At the PBEsol level, NaLiAs2Se4 (space group Cm) (2 + 2 superlattice) shows a mean bond length at the Li site for 6-fold coordination of 2.776 Å and a mean bond length at the Na site for 6-fold coordination of 2.891 Å. According to PBEsol, Li<sub>2</sub>MgGeO<sub>4</sub> (space group C2/m) has a mean bond length at the Li site for 6-fold coordination of 2.145 Å.